Relaxed structures from a DFT study of Mg on B's site next to N on B's site in BN (P63/mmc); at the measured lattice

They can include metastable forms, forms that only their symmetry keeps from distorting, and reference structures, such as a clean host or a free molecule. Many lattices were held, and may come from another functional. Learned potentials proposed many of the starting structures, and made any amorphous part.

A supercell with the defect (46 B, 1 Mg and 49 N atoms, charge +1), relaxed in r2SCAN:
96
Lattice="7.512 0 6.661 -7.512 0 6.661 0 -8.6741 -6.661" pbc="T T T"
B 0.002 -7.227 -5.043
B -3.762 -7.941 -1.661
B -1.26 -7.938 -1.659
B 1.238 -7.941 -1.659
N -2.512 -7.218 -1.659
N -0.009 -7.218 -1.668
N 2.494 -7.219 -1.66
B -2.508 -5.772 -1.663
B -0.014 -5.773 -1.66
N -1.261 -5.05 -1.68
N 1.242 -5.05 -1.662
B 1.239 -3.605 -1.65
N -0.009 -2.882 -1.667
B 3.738 -7.948 -1.635
B 2.483 -5.776 -1.628
N -3.775 -7.964 1.63
N 1.291 -8 1.592
N 3.777 -7.966 1.608
N 6.273 -7.952 1.615
N -6.247 -7.924 1.609
B -5.001 -7.243 1.614
B 2.529 -7.242 1.595
B 5.023 -7.235 1.62
N 2.563 -5.798 1.577
N 5.036 -5.786 1.627
N -5.005 -5.747 1.594
B 3.785 -5.065 1.614
N 3.769 -3.614 1.646
N -1.234 -3.508 1.635
B -2.437 -2.888 1.61
B 0.018 -2.867 1.592
B 2.504 -2.905 1.641
N -2.517 -1.446 1.569
N 0.026 -1.412 1.57
N 2.506 -1.447 1.628
B -1.242 -0.727 1.581
B 1.267 -0.709 1.603
N -1.274 -7.906 1.733
B -2.557 -7.237 1.713
B 0.064 -7.23 1.731
N -3.807 -5.093 1.719
B 1.294 -5.101 1.692
N -3.778 -3.717 1.71
N 1.267 -3.622 1.652
N 0.152 -5.869 1.895
N -2.73 -5.755 1.862
Mg -1.186 -4.963 2.859
B 1.248 -7.948 5.036
N 2.496 -7.219 5.025
B 2.503 -5.776 5.039
N 3.748 -5.05 5.028
N -1.26 -5.05 5.017
B 3.749 -3.604 5.009
B 6.251 -3.607 5
N -5.016 -2.882 5.013
N 2.494 -2.883 5.031
N 4.998 -2.882 4.996
B -5.017 -1.435 5.008
B -2.514 -1.426 5.037
B -0.01 -1.427 5.035
B 2.492 -1.435 5.008
B 4.998 -1.438 5.004
N -3.764 -0.712 5.008
N -1.261 -0.712 5.023
N 1.242 -0.713 5.004
N 3.745 -0.714 5
N 6.251 -0.713 5.014
B -1.261 -7.95 5.06
N -2.515 -7.22 5.061
N -0.007 -7.223 5.093
B -2.537 -5.787 5.096
B 0.016 -5.791 5.109
N -3.767 -5.05 5.053
N 1.246 -5.051 5.103
B -3.772 -3.6 5.062
B -1.262 -3.576 5.12
B 1.248 -3.602 5.071
N -2.514 -2.879 5.081
N -0.009 -2.88 5.086
N 0.015 -5.778 8.289
B -1.245 -5.054 8.316
B 1.22 -5.022 8.286
N -1.253 -3.609 8.326
N 1.231 -3.606 8.33
B -2.506 -2.886 8.328
B -0.027 -2.867 8.337
B 2.477 -2.92 8.331
N 2.524 -1.493 8.295
N -2.503 -1.436 8.335
N -0.008 -1.432 8.333
B -3.762 -0.747 8.304
B 1.27 -0.747 8.288
B 3.766 -0.729 8.264
B -1.263 -0.691 8.351
B -0.009 -1.439 11.668
N 1.245 -0.714 11.668

A supercell with the defect (46 B, 1 Mg and 49 N atoms, charge +1), relaxed in HSE06:
96
Lattice="7.512 0 6.661 -7.512 0 6.661 0 -8.6741 -6.661" pbc="T T T"
B 0.002 -7.223 -5.041
B -3.762 -7.943 -1.657
B -1.26 -7.94 -1.653
B 1.237 -7.943 -1.653
N -2.512 -7.219 -1.653
N -0.01 -7.22 -1.66
N 2.494 -7.22 -1.656
B -2.508 -5.773 -1.657
N -1.261 -5.051 -1.669
N 1.242 -5.052 -1.654
B -1.261 -3.608 -1.651
N -0.009 -2.883 -1.657
B 3.738 -7.949 -1.635
B -0.014 -5.774 -1.648
B 2.483 -5.778 -1.625
B 1.239 -3.607 -1.642
N -3.778 -7.963 1.63
N 1.293 -8.002 1.594
N 3.777 -7.962 1.614
N -6.246 -7.918 1.611
N 6.273 -7.947 1.618
B -5.001 -7.238 1.617
B 2.529 -7.239 1.598
B 5.023 -7.231 1.624
N 2.565 -5.795 1.582
N 5.037 -5.783 1.631
N -4.999 -5.739 1.6
B 3.786 -5.062 1.62
N 3.768 -3.611 1.647
B 0.018 -2.856 1.631
B 2.503 -2.902 1.645
N -2.517 -1.441 1.587
N 0.026 -1.405 1.585
N 2.506 -1.445 1.633
B -1.243 -0.722 1.594
B 1.268 -0.703 1.608
N -1.277 -7.905 1.709
B -2.562 -7.24 1.695
B 0.064 -7.233 1.68
N -3.81 -5.09 1.717
B 1.296 -5.096 1.655
N -3.779 -3.724 1.721
N 1.267 -3.617 1.657
N -1.234 -3.489 1.718
B -2.439 -2.882 1.656
N 0.144 -5.867 1.776
N -2.742 -5.753 1.841
Mg -1.16 -5.017 2.833
B 1.249 -7.95 5.032
N -2.515 -7.222 5.049
N 2.497 -7.221 5.024
B 2.503 -5.778 5.033
N -3.766 -5.052 5.047
N -1.259 -5.052 4.993
N 3.748 -5.052 5.029
B 3.749 -3.606 5.013
N -5.016 -2.884 5.017
N 2.494 -2.884 5.032
N 4.998 -2.883 5.006
B -5.017 -1.437 5.013
B -2.513 -1.429 5.037
B -0.01 -1.429 5.035
B 2.492 -1.437 5.012
B 4.997 -1.44 5.011
N -6.267 -0.716 5.011
N -3.764 -0.714 5.013
N -1.261 -0.714 5.025
N 1.242 -0.715 5.01
N 3.745 -0.715 5.006
N 6.251 -0.715 5.017
B -1.261 -7.952 5.051
N -0.007 -7.224 5.076
B -2.536 -5.789 5.081
B 0.015 -5.792 5.095
N 1.246 -5.053 5.085
B -3.771 -3.602 5.059
B -1.262 -3.578 5.096
B 1.247 -3.603 5.06
N -2.514 -2.881 5.074
N -0.009 -2.882 5.076
N 0.017 -5.774 8.287
B -1.244 -5.051 8.314
B 1.222 -5.019 8.287
N -1.253 -3.607 8.324
N 1.231 -3.603 8.328
B -2.507 -2.885 8.326
B -0.027 -2.865 8.334
B 2.478 -2.921 8.339
N 2.525 -1.494 8.308
N -2.504 -1.435 8.332
N -0.009 -1.43 8.332
B -3.763 -0.747 8.304
B -1.264 -0.69 8.344
B 1.271 -0.749 8.296
B 3.765 -0.726 8.275
B -0.009 -1.441 11.674

A supercell with the defect (46 B, 1 Mg and 49 N atoms, charge +1), relaxed in PBEsol:
96
Lattice="7.512 0 6.661 -7.512 0 6.661 0 -8.6741 -6.661" pbc="T T T"
B 0.004 -7.229 -5.069
B -3.765 -7.943 -1.663
B -1.263 -7.941 -1.665
B 1.235 -7.943 -1.66
N -2.515 -7.22 -1.67
N -0.012 -7.22 -1.677
N 2.491 -7.221 -1.655
B -2.512 -5.774 -1.678
B -0.016 -5.775 -1.675
N -1.263 -5.052 -1.698
N 1.24 -5.053 -1.666
B 1.236 -3.608 -1.655
N -0.011 -2.884 -1.677
B 3.736 -7.949 -1.628
B 2.481 -5.778 -1.622
N -2.515 -1.454 1.529
N 0.027 -1.419 1.544
B -1.242 -0.733 1.545
N -3.769 -7.958 1.632
N 1.29 -7.993 1.591
N 3.779 -7.966 1.578
N 6.275 -7.956 1.583
N -6.244 -7.924 1.587
B -4.997 -7.237 1.602
B 2.531 -7.241 1.581
B 5.025 -7.236 1.588
N 2.563 -5.797 1.568
N 5.039 -5.787 1.602
N -4.999 -5.744 1.582
B 3.787 -5.063 1.596
N 3.772 -3.612 1.637
N -1.234 -3.525 1.588
B -2.446 -2.901 1.571
B 0.02 -2.874 1.568
B 2.507 -2.903 1.635
N 2.509 -1.446 1.616
B 1.269 -0.709 1.583
B -2.551 -7.224 1.742
N -3.806 -5.089 1.72
B 1.3 -5.1 1.742
N -3.776 -3.717 1.695
N 1.269 -3.624 1.659
N -1.268 -7.898 1.772
B 0.067 -7.225 1.797
N -2.724 -5.749 1.89
N 0.172 -5.87 2.037
Mg -1.207 -4.915 2.906
B 1.245 -7.949 5.046
N 2.494 -7.221 5.03
B 2.499 -5.778 5.046
N 3.746 -5.053 5.02
B 3.746 -3.607 5.002
B 6.248 -3.609 4.985
N -5.019 -2.884 5.016
N 2.492 -2.885 5.034
N 4.996 -2.884 4.984
B -5.02 -1.437 5.01
B -2.517 -1.428 5.045
B -0.012 -1.429 5.045
B 2.49 -1.438 5.01
B 4.995 -1.44 5
N -6.27 -0.716 5.009
N -3.767 -0.714 5.008
N -1.263 -0.714 5.027
N 1.239 -0.715 5.008
N 3.743 -0.716 5
N 6.248 -0.716 5.014
B -1.263 -7.952 5.073
N -2.517 -7.223 5.079
N -0.01 -7.226 5.114
B -2.538 -5.789 5.125
B 0.012 -5.792 5.134
N -3.769 -5.052 5.071
N -1.263 -5.05 5.068
N 1.245 -5.052 5.126
B -3.775 -3.603 5.077
B 1.246 -3.605 5.087
N -2.517 -2.881 5.099
N -0.011 -2.882 5.106
B -1.265 -3.579 5.158
B 3.768 -0.731 8.23
N 0.018 -5.779 8.271
B -1.241 -5.053 8.297
B 1.226 -5.024 8.27
N -1.25 -3.608 8.318
N 1.234 -3.604 8.321
B -2.502 -2.883 8.323
B -0.022 -2.864 8.332
B 2.483 -2.918 8.314
N 2.526 -1.49 8.269
N -2.499 -1.432 8.339
N -0.006 -1.427 8.335
B -3.758 -0.741 8.302
B 1.271 -0.743 8.276
B -1.258 -0.684 8.365
B -0.012 -1.441 11.665

A supercell with the defect (46 B, 1 Mg and 49 N atoms, charge +1), relaxed in RPBE:
96
Lattice="7.512 0 6.661 -7.512 0 6.661 0 -8.6741 -6.661" pbc="T T T"
B 0.002 -7.229 -5.032
B -3.764 -7.942 -1.672
B -1.262 -7.94 -1.668
B 1.237 -7.943 -1.671
N -2.513 -7.22 -1.667
N -0.01 -7.221 -1.675
N 2.493 -7.221 -1.669
B -2.51 -5.774 -1.671
B -0.014 -5.775 -1.668
N -1.262 -5.053 -1.687
N 1.241 -5.053 -1.667
B 1.238 -3.608 -1.662
N -0.009 -2.884 -1.683
B 3.738 -7.95 -1.642
B 2.482 -5.779 -1.63
N -1.235 -3.538 1.51
B -2.442 -2.901 1.549
B 0.016 -2.878 1.538
N -3.77 -7.958 1.631
N 1.287 -7.991 1.587
N 3.777 -7.967 1.608
N 6.273 -7.956 1.625
N -6.246 -7.927 1.615
B -4.999 -7.241 1.615
B 2.529 -7.241 1.592
B 5.023 -7.236 1.626
N 2.56 -5.798 1.569
N 5.036 -5.787 1.635
N -5.004 -5.748 1.59
B 3.784 -5.064 1.613
N 1.265 -3.626 1.648
B 2.504 -2.905 1.64
N -2.515 -1.454 1.554
N 0.024 -1.421 1.557
N 2.508 -1.447 1.626
B -1.243 -0.733 1.572
B 1.267 -0.712 1.603
B -2.55 -7.225 1.736
N -3.803 -5.09 1.72
B 1.295 -5.103 1.738
N -3.774 -3.71 1.696
N 3.769 -3.612 1.652
N -1.269 -7.897 1.763
B 0.065 -7.221 1.794
N -2.715 -5.747 1.887
N 0.166 -5.867 2.044
Mg -1.202 -4.875 2.896
B 1.247 -7.949 5.037
N 2.495 -7.221 5.02
B 2.501 -5.778 5.042
N 3.748 -5.053 5.02
B 3.748 -3.607 4.995
B 6.25 -3.609 4.987
N -5.017 -2.884 5
N 2.494 -2.885 5.019
N 4.997 -2.884 4.976
B -5.018 -1.437 4.991
B -2.515 -1.428 5.026
B -0.01 -1.429 5.026
B 2.491 -1.438 4.991
B 4.997 -1.44 4.987
N -3.765 -0.714 4.989
N -1.262 -0.714 5.011
N 1.241 -0.715 4.987
N 3.744 -0.716 4.982
N 6.25 -0.715 5.005
B -1.261 -7.952 5.067
N -2.516 -7.223 5.073
N -0.008 -7.226 5.114
B -2.537 -5.79 5.116
B 0.014 -5.793 5.129
N -3.768 -5.052 5.062
N -1.262 -5.05 5.063
N 1.246 -5.052 5.123
B -3.774 -3.603 5.063
B -1.263 -3.579 5.149
B 1.249 -3.605 5.076
N -2.515 -2.881 5.082
N -0.009 -2.882 5.089
N 0.016 -5.779 8.305
B -1.244 -5.054 8.329
B 1.224 -5.024 8.292
N -1.252 -3.608 8.339
N 1.233 -3.604 8.339
B -2.505 -2.883 8.337
B -0.024 -2.864 8.348
B 2.481 -2.917 8.326
N 2.523 -1.489 8.282
N -2.5 -1.432 8.342
N -0.008 -1.427 8.339
B -3.759 -0.742 8.306
B 1.269 -0.741 8.282
B 3.767 -0.731 8.256
B -1.26 -0.684 8.363
B -0.01 -1.441 11.654
N 1.244 -0.716 11.654
